Calculated properties

bare Ge(100), with buckled dimers (p(2×2)), adsorbed product of the step ZrCp(NMe2)3 → Zr(C5H5)(NMe2)2* + NMe2*, coverage 0.78 per nm² by r2SCAN on r2SCAN+rVV10 geometries (remark: the product may have lower forms) → E_vac(with adsorbate) − E_vac(without adsorbate) -1.28 eV
c-diindium trioxide, substitutional osmium on the indium site, In site, CN = 6 (O), d_avg = 2.18 Å, M = 2 μB (q = +3), 3 μB (q = +2), metastable at q = +3 by DFT-r2SCAN (remark: one charge would lose its carrier to a band; the host also self-traps holes; such energies were too low in their lab check) → vertical photoionization energy for hole emission from charge state +3 0.60 eV
a-In–Ga–Zn–O with cation ratio In:Ga:Zn = 1:4:1, O atom (bonded to 2 In and 1 Ga; to 2 In, 1 Ga and 1 Zn without the defect; 3.99 Å from the defect) at interstitial H (charge -1; as H on metal; nearest metals Ga at 1.7 Å, Zn at 1.8 Å, Ga at 2.8 Å, Ga at 3.0 Å and Ga at 3.1 Å) by LAK on r2SCAN geometries (remark: such values missed their lab check; a learned potential made the glass; usually not the lowest form at this charge) → nuclear quadrupole coupling constant C_Q of ¹⁷O 4.38 MHz
NaCl-type BaO with 2 Ca substituted for Ba per 16 formula units, one quasi-random cell, stress-free, space group Fmm2, pseudocubic axes a ≤ b ≤ c by DFT (LDA) (remark: not checked against measurements; functionals disagree on whether it's polar; the cell is polar, so this may be a frozen ferroelectric's response; includes local shifts around the defects) → P_ionic from formal oxidation states 10.5 μC/cm²
CO(ads) → C(ads) + O(ads) on Mo(110) covered with 6.2 Br atoms nm⁻², in-plane cell area 1.12 nm² by harmonic transition-state theory on RPBE//rev-vdW-DF2 (remark: the barrier may be too high, as the path starts above the reactants' lowest state) → log₁₀ of the forward rate constant kf (s⁻¹) at 200 °C -2.8, log₁₀ of the forward rate constant kf (s⁻¹) at 300 °C -0.2, log₁₀ of the forward rate constant kf (s⁻¹) at 400 °C 1.6, lg(k_rev/s⁻¹) at 300 °C, site-normalised, unit coverages -8.9
gaseous AsH2(OH), name: hydroxyarsine by binary-encounter-Bethe (BEB) theory on G0W0 levels//ωB97X-D3(BJ) (remark: this method missed its lab check) → peak electron-impact TICS 6.67 Å²
Si0.5Ge0.5(100)-p(2×2) buckled dimers + 9.8 Br/nm² (adsorbed on the bare surface), surface area of 1.23 nm² per cell by r2SCAN+rVV10 (remark: a rebuilt layer, which a real surface needn't reach; one random arrangement of the alloy; this method missed its lab check on level shifts) → ΔV_vac relative to the unmodified surface, referenced to the bulk-like potential in the slab interior 0.38 eV
a shorted capacitor of wurtzite Al0.67Sc0.33N (0001) on Pt(111) and under Au(111), 8 cation planes thick, ordered alloy with zigzag chains of the rarer cation, fcc Pt and fcc Au strained to fit the film, abrupt single-domain model, at the bottom electrode by spin-polarized r2SCAN+rVV10 on geometries relaxed without spin (remark: the same calculation in r2SCAN+rVV10 missed its lab check; includes any change in the interface's bonding) → change in the interfacial barrier EC − EF on ferroelectric switching (P away from minus toward the electrode) -0.35 eV
6-atom Zn cluster on the bare GaN(10-10) surface, most stable structure located, not reacted with the substrate by r2SCAN+rVV10 (remark: this method missed its lab check; a larger cell may hold a lower, longer shape) → energy per atom to break the cluster up completely into isolated adatoms on the surface 0.22 eV, dissociation energy for loss of one atom as an isolated adatom 0.03 eV, excess energy per atom relative to the bulk metal 0.26 eV, energy released per atom on forming the adsorbed cluster from free gas-phase atoms (positive if exothermic) 1.42 eV, energy to split into supported clusters of 4 and 2 atoms 0.77 eV, energy to split into supported clusters of 3 and 3 atoms 1.06 eV
wurtzite AlN (space group P63mc), Ge on Al's site next to a vacancy of N, charge -1, spin 1/2, about Cs symmetry, nucleus: Ge with 3 N at 1.98 to 2.01 Å, part of the defect, 2.86 Å from the atom with the most spin by r2SCAN on HSE06 geometries (remark: this charge is never the stable one; the isotropic part lacks core polarization) → isotropic component of the germanium-73 hyperfine tensor 31.5 MHz, anisotropic ⁷³Ge hyperfine coupling constant b (A∥ = a + 2b) -2.99 MHz
crystalline GaSb (F-43m) containing 6.25 Cd_Ga impurities per hundred Ga sites (1.1×10²¹ cm⁻³), periodic doping, neutral charge state, lattice vectors held at pristine r2SCAN+rVV10 values, SOC off by DFT-r2SCAN (remark: not checked against measurements) → calculated undoped band-gap energy Eg0 0.505 eV
one hydrogen atom on free-standing monolayer hexagonal BN with a four-atom pore made by removing one B and its three neighbours by HSE06-D3(BJ) on r2SCAN+rVV10 geometries (remark: r2SCAN+rVV10 missed the one such barrier measured; bonds of the sheet break open; only between two bound sites, not for getting free; leaving the opening costs more; partly strain, at r2SCAN+rVV10's lattice constant) → permeation barrier across the sheet relative to the landing site 0.30 eV
O-deficient site (V_O) with added N close to the a-La2O3/a-SiO2 interface, within non-crystalline La2O3, 1.8 Å from interface no. 1 by DFT-HSE06 (remark: one site in one model; the defect moves or rebonds away from this site; a lower structure may be missing; the passivant doesn't stay bonded at the defect; an unsure charge correction; its depth differs with its charge; not checked against measurements) → energy required to remove the N atom to a free atom, with the Fermi level at the VBM of amorphous La2O3 9.34 eV
Ir(111) with no preadsorbed species, band of the bend of SiH bonded to three Ir (the higher in wavenumber of 2 such; one mode per cell) at the reacting site after the step SiH2Cl* → SiH2* + Cl* (earlier: SiH2Cl2 dissociates at its bond to Cl), in-plane cell area of 1.0 nm² by rev-vdW-DF2 (remark: not checked against measurements; one H had left the Si atom beforehand, which the equation doesn't show; the product may have lower forms) → IIR per cell (E ⊥ surface) 2.1 km/mol
zincite (zinc monoxide), silver-vacancy pair (Ag_{Zn}–Va_{Zn}), charge -2, spin 1/2, about Cs symmetry, nucleus: O with 4 Zn at 1.95 to 1.98 Å, 4.75 Å from the atom with the most spin, mean of 2 alike by PBEsol on HSE06 geometries (remark: rough, as it's sensitive to the k-mesh) → ¹⁷O Fermi contact term -0.59 MHz, ¹⁷O dipolar hyperfine coupling T (A∥ = a_iso + 2T) -1.80 MHz
aqueous [Pt(C2H3O2)2(H2O)2], square planar, singlet, ligand bound by 2 carboxyl O; ligand, in any protonation state: acetate by B3LYP-D4/C-PCM with no outer waters → O–H bond length for the most positively charged H 0.973 Å, zero-point energy (ZPE) 402.9 kJ mol⁻¹, CN(Pt) 4
bare (110)-oriented tungsten surface, ordered monolayer of the carboxylic acid C12H22O2 (R-COOH → RCOO* + ½ H2, R = undec-10-enyl), coverage 4.72 molecules nm⁻², 1 per surface cell by optB88-vdW on rev-vdW-DF2 geometries (remark: this kind of calculation missed its lab check; such changes were mostly too negative; noisy by about 0.05 eV; a carboxylate has bent over, and binds through its carbon too) → ΔWF upon coating -0.73 eV
initially bare monoclinic HfO2(-111), then modified (added HBr: 0.8 per nm²), recoil ejection of H from the surface, kick along the outward normal to the H atom, which has 1 H-O bond to the surface and lies 0.39 Å below the highest atom, 1.31 nm² cell at 0 K by DFT-r2SCAN → pre-kick H-O surface-attachment bond length 0.97 Å, Bader charge on the kicked H atom before the kick 0.65 e, average QTAIM charge of the O atoms directly bonded to it before the impulse -1.32 e
MgZnO2 (space group Pmc2_1, No. 26), substitutional gold on the zinc site, ordered compound, μi set to the pure elements by rev-vdW-DF2 with HSE06 band edges (remark: not checked against measurements) → defect formation energy E^f for a mid-gap Fermi level 4.94 eV, preferred defect charge q with the electron chemical potential at mid-gap 0.00 e
gaseous BF2(OH2), name: aquadifluoroboron by binary-encounter-Bethe (BEB) theory on G0W0 levels//ωB97X-D3(BJ) (remark: not checked against measurements) → Maxwell-averaged electron ionisation rate coefficient ⟨σv⟩ at Te = 2 eV 1.7e-16 m³/s, Maxwell-averaged electron ionisation rate coefficient ⟨σv⟩ at Te = 3 eV 1.1e-15 m³/s, Maxwell-averaged electron ionisation rate coefficient ⟨σv⟩ at Te = 5 eV 6.3e-15 m³/s, Maxwell-averaged electron ionisation rate coefficient ⟨σv⟩ at Te = 10 eV 3.5e-14 m³/s
Ru(acac)3 adsorbed on Al-terminated RuAl(100) precovered with 22.3 Ru per nm², 1.61 nm² cell, acac: acetylacetonate by optB88-vdW//rev-vdW-DF2 (remark: the same calculation in rev-vdW-DF2 missed its lab check on clean surfaces; the search may have missed a lower arrangement of the layer) → energy of adsorption (negative = exothermic) -7.18 eV
2×1-reconstructed 3C-SiC(001) surface, otherwise fully H-terminated, reaction SiCl2(g) → SiCl2* (addition to dangling bonds; one Si atom bonds to the bare site) at a bare Si atom, neighbouring Si capped by H, 1.52 nm² simulation cell by RPBE//r2SCAN+rVV10 (remark: not checked against measurements) → E_ads before reaction (negative = bound) 0.20 eV, energy of the product relative to the separated reactants -0.87 eV
a shorted capacitor of polar (Pca21) Hf0.5Zr0.5O2 (001) between Mo(110) electrodes, 8 cation planes thick, ordered alloy, bcc Mo strained to fit the film, abrupt single-domain model, polarization counted from cubic fluorite, with Pt in place of the metal of the electrode's first plane at its top interface, polarized away from the top interface by r2SCAN+rVV10 (remark: the same calculation in HSE06 missed its lab check; an electrode reconstructed) → Schottky barrier for electrons ΦBn (P away from the contact) 2.22 eV, Φn (P pointing toward the interface) 1.49 eV, hole injection barrier at the electrode from which the polarization points away 2.35 eV, hole barrier height for polarization directed toward the interface 3.08 eV
a-In–Ga–Zn–O with cation ratio In:Ga:Zn = 3:2:1, O atom (neighbours Ga at 1.85 Å (which has 4 O), In at 2.16 Å (6 O), Ga at 2.19 Å (5 O), In at 2.42 Å (6 O)), defect-free quenched configuration #6, spectral broadening 1 eV, measured ZnO peak used as the energy calibration standard by r2SCAN with half a core hole (remark: such values missed their lab check; a learned potential made the glass) → O K-edge onset energy (σ = 0.25 Mb) 531.95 eV, center of mass of the O K-edge XAS spectrum between 528 and 548 eV 538.66 eV, O K-edge XANES peak energy (peak 1 of 2) 533.8 eV, absorption peak position E_peak at the O K edge (peak 2 of 2) 539.2 eV
pre-reaction complex of the gas-phase protolysis Sn(OH)Cl + H2O → Sn(OH)2 + HCl, multiplicity: singlet by ωB97M-V//ωB97X-D3(BJ) (remark: not checked against measurements) → relative enthalpy at 298 K (vs. separated reactants) -54.7 kJ mol⁻¹
gas-phase abstraction TaH3Cp2 + O → TaH2Cp2 + OH by PW6B95-D3(BJ) on a saddle from the learned potential OrbMol-v2 (remark: not checked against measurements; DFT didn't confirm this saddle; strong spin-orbit coupling is left out) → E(TS) − E(separated reactants), triplet path -80.1 kJ mol⁻¹
InGaZnO4 (space group P2/m), N on O's site next to a vacancy of In, Ga and Zn ordered in rows, charge +1, spin 1/2, on the In site with 6 O at a mean 2.19 Å and the O site with 1 Ga and 3 In at a mean 2.15 Å, about C1 symmetry, nucleus: In with 6 O at 2.11 to 2.46 Å, 2.85 Å from the atom with the most spin by r2SCAN on HSE06 geometries (remark: the isotropic part lacks core polarization) → isotropic hyperfine coupling constant a_iso for ¹¹⁵In 104 MHz, ¹¹⁵In anisotropic HF coupling A_aniso (A∥ = A_iso + 2A_aniso) 4.55 MHz
anatase TiO2 (I41/amd) with H on 0.781% of the O sites (4.6×10²⁰ cm⁻³), periodic array of neutral dopants, at the undoped r2SCAN lattice, no spin-orbit coupling by TASK on r2SCAN geometries (remark: not checked against measurements) → doped-to-undoped band velocity ratio at the Fermi surface, corrected for supercell band folding 0.95, unfolded spectral weight at the Fermi wave vector kF 98 %, projection of the band onto H atoms at the Fermi surface 0.0 %, projected weight of the undoped band on the atom to be replaced, at the Fermi surface 0.0 %
alpha-quartz silicon(IV) oxide, gallium-sulfur pair (Ga_{Si}–S_{O}), most favourable atomic arrangement for each defect charge by DD-r2SCAN (remark: depends on the cell's size; not checked against measurements) → V_rel (q = +1, EF = VBM) -8.3 Å³, Ω_rel for q = +1 with EF at the conduction-band minimum 12.4 Å³, strain derivative of the defect formation energy, dE_f/dε, for biaxial tension in the (001) plane, q = +1, EF at the VBM -21 meV/%, strain sensitivity of the defect formation energy under [100] uniaxial tensile stress, signed minimum over orientations (q = +1, Fermi level at VBM) -82 meV/%, maximum strain derivative of the defect formation energy over orientations, uniaxial tension along [100], charge state +1, Fermi level at the VBM 36 meV/%
gas-phase reaction AlMeCl2(AsH3) → AlMeCl2 + AsH3 by a collision-limit estimate on CCSD(T)//PBE0-D3(BJ) (remark: not checked against measurements; at the collision or kT/h limit) → upper bound on log10(k∞/s⁻¹) at 300 °C 13.1
tetragonal barium metatitanate, substitutional iridium on the titanium site by DFT-HSE06 (remark: the perfect host is probably unstable at 0 K; a charge may not be stable) → luminescence band width at room temperature for capture of an electron by the defect with charge +1 0.66 eV
gas-phase TS for protolytic formation of Rh(CH3S)F5 from RhF6 and CH3SH with release of HF, quartet path, step 2 of 2 by ωB97X-D3(BJ) → rhodium–fluorine distance for the bond that the reaction cleaves 2.65 Å, Mayer bond order of the reaction's scissile Rh–F bond 0.18, hydrogen–sulfur distance for the bond that the reaction cleaves 3.39 Å, Mayer bond order of the reaction's scissile H–S bond 0.00, Rh–S separation for the bond created by the reaction 2.59 Å, Rh-S MBO (bond formed on reaction) 0.44